Simulation summary

DFT-r2SCAN gives trigonal TlPbGaH6 (P3m1) (remark: doubtful) an average distance from the H site to its first coordination shell of 1.785 Å.

PET-OMat-S (machine-learned potential) gives rock salt scandium monosulfide (Fm-3m) (under uniaxial strain of +2.4% in the [110] direction) a lowest q = 0 optical phonon frequency ν_opt (minus sign if imaginary) of 296.8 cm-1.

rVV10 gives trigonal Sn4TiS4Se6 (P3m1) (under biaxial strain of +2.25% in the (0001) plane, other dimensions fixed) a lowest q = 0 optical phonon frequency ν_opt (minus sign if imaginary) of -87.36 cm-1.

PET-OMAD-S (machine-learned potential) gives MnFe3 (Pm-3m) a VRH shear modulus G of 178.9 GPa, a VRH-averaged elastic modulus E of 444.9 GPa, a max. Γ phonon freq. (computed cell) of 215.1 cm-1, a ΔE_mix vs. Fm-3m Fe and Fm-3m Mn of -29.29 meV/atom, a VRH Poisson's ratio of 0.243 and a speed of sound (longitudinal, polycrystalline) of 7.541 km s⁻¹.

r2SCAN+rVV10 predicts that tetragonal NiCoS2 (P-4m2) (under uniaxial strain of +1.5% in the [100] direction) has a computed band-gap energy of 0.00 eV.

AM05 gives tetragonal SrTiN2 (P4/nmm) an atomic volume of 14.3 Å^3/atom.

DFT-PBEsol predicts that orthorhombic SrCaMg4In2Sn2 (Amm2) has a ΔEf of -0.39 eV per atom.

DFT-PBEsol predicts that rhombohedral KRhSe2 (R3m) ((0001) in-plane biaxial strain of +1.5%) (remark: without LO-TO splitting) has a top zone-centre optical mode of 233 cm-1.

SCAN gives monoclinic SnPb5Si4Ge2 (Cm) (remark: doubtful: it includes the strain energy of another functional's geometry) a ΔEf of 0.28 eV per atom.

rVV10 predicts that Mo3S5Te (P31m) has a ΔEf of -0.66 eV per atom.

rVV10 gives triclinic NSe2O (P-1) (remark: doubtful) a hole effective mass mh* harmonically averaged over directions of 1.898 mₑ.

TM predicts that tetragonal Hf2TiSiO8 (I-4m2) (under an applied pressure of 9 GPa) has a computed Eg^dir of 3.977 eV.

r2SCAN+D3(BJ) predicts that TeS2 (R-3m) has a lowest q = 0 optical phonon frequency ν_opt (minus sign if imaginary) of 40.31 cm-1.

DFT-HSE06 predicts that orthorhombic In3AlAs3Sb (Pmm2) has a first-shell As bond distance (max.) of 2.674 Å.

DFT-r2SCAN gives monoclinic CaAuInGa (C2/m) a unit cell dimension a of 10.54 Å, a cell length b of 4.526 Å, a cell parameter along the c axis of 7.246 Å, a D_calc of 8.110 g/cm^3, a nearest-neighbor distance averaged over all atoms of 2.815 Å and a β (conventional cell) of 92.36 degrees.

PET-OMAD-S (machine-learned potential) predicts that tetragonal Cd2AsI (I-42d) has a VRH shear modulus G of 10.55 GPa, a VRH-averaged elastic modulus E of 28.54 GPa, an elastic stiffness constant C11 of 38.59 GPa, an elastic stiffness constant C12 of 26.59 GPa, an elastic stiffness constant C13 of 28.99 GPa and an elastic stiffness constant C33 of 47.92 GPa.